Simulation summary

According to r²SCAN, Fe6RhPt (space group P4/mmm, #123) has an interband ε2 at 0.5 eV of 86, an interband ε2 at 0.75 eV of 49, an interband ε2 at 1 eV of 32, an interband ε2 at 1.25 eV of 28, an interband ε2 at 1.5 eV of 23 and an interband ε2 at 2 eV of 22.

At the r2SCAN shifted to the HSE06 gap level, KAcCuO3 (space group C2/m) shows a long-wavelength index of refraction of 2.12, a clamped-ion dielectric permittivity ε(∞) of 4.48, an optical constant n at 589 nm of 2.28, a zero-frequency electronic birefringence Δn(0) of 0.666, a birefringence Δn at 589 nm of 0.983 and a photon energy hν at the 1 per micron onset of direct absorption of 3.30 eV.

At the r²SCAN level, Sc4Pd3Sn (space group R-3m, #166) shows a volume-normalized absorption cross section of a small nanosphere in water (400–700 nm) of 23 μm²/μm³ and a volume-normalized absorption cross section of a small nanosphere in water (700–1350 nm) of 7.8 μm²/μm³.

At the r²SCAN level, Ti6CoZn (space group I4/mmm, #139) shows an average Bader volume of Ti of 14.9 Å3, an average Bader volume of Co of 18.8 Å3 and an average Bader volume of Zn of 18.2 Å3.